Calculated properties

According to r2SCAN meta-GGA, CaAl5 in Cmcm has an average formation energy E_f for a vacancy set of 0.59 eV. According to r2SCAN meta-GGA, the (10-11) surface of Er3Mn2Co7 in R-3m has a work function of 3.0 eV. According to r2SCAN meta-GGA, La5Os2O12 in C2/m has a shear modulus of 60 GPa and an elastic modulus of 159 GPa. At the NEVPT2 level, HgCdAsBr in Pmma shows a Co(II) ⁴T1(F) d–d band energy of 0.625 eV and a ⁴T1(P) crystal-field transition energy of divalent cobalt of 2.24 eV. At the r²SCAN+rVV10 level, 1T-zirconium disulfide in P-3m1 shows a shear modulus of 26 GPa and an elastic modulus of 63 GPa. According to r2SCAN meta-GGA, the (101) surface of HfZrC in C2/m has a work function of 3.6 eV. At the r²SCAN, against HSE06's band edges level, a H interstitial defect in Y3IrO6 in R-3 shows a position of the defect's donor level below E_CBM of 2.14 eV, a deepest defect level measured from the nearest band edge of 1.71 eV, a defect acceptor level above the valence band edge of 1.71 eV and a defect formation energy of interstitial hydrogen in the +1 charge state for E_F at the top of the valence band of 0.26 eV. At the RPBE level, a (11-21)-oriented surface of LaRhIn in P-62m shows a RPBE adsorption energy of CO of -1.495 eV. At the the study of adsorption in HSE06+D4 (starting from r²SCAN+rVV10's structures) level, a (001)-oriented surface of GaAlP2S8 in P222 (remark: on one of two sides that nearly tie) shows an E_ads of CO (HSE06+D4) of -0.16 eV. At the G0W0 with the Bethe-Salpeter equation (from r²SCAN) level, delta-strontium metasilicate shows a calculated optical band gap (G0W0-BSE) of 6.86 eV, a lowest direct exciton energy (G0W0+BSE) of 6.86 eV and a calculated excitonic binding energy entering the optical bandgap of 0.70 eV. At the r²SCAN (on a learned potential's structures, which DFT didn't relax again where its forces were small, with any size correction from that potential's own relaxations) level, thortveitite-type indium disilicate shows a migration energy E_m for 3D diffusion of H_i of 0.922 eV. At the r2SCAN meta-GGA level, Sr2Pd5Zn4 in Fmmm shows a ρ of 7.51 g/cc, a decomposition energy (negative if stable) of 34 meV atom⁻¹, an atomization energy per atom of 3.33 eV atom⁻¹ and a D(E_F) of 0.35 per eV per atom. At the r²SCAN+rVV10 level, CsAlS3 in P21/c shows a calculated band-gap energy of 2.9 eV. According to r2SCAN meta-GGA, Ba4TiN4 in P-1 has a calculated band-gap energy of 1.1 eV. According to r2SCAN meta-GGA, ScRh4Si2 in Pnma has an enthalpy of formation of -1.0 eV atom⁻¹. According to r²SCAN+rVV10, against HSE06's band edges, Ti incorporated on the Sb sublattice in Sb4Se3S3 in Pmc2_1 has a position of the defect's donor level below E_CBM of 0.33 eV, a defect acceptor level above the valence band edge of 1.16 eV and a deepest defect level measured from the nearest band edge of 0.33 eV.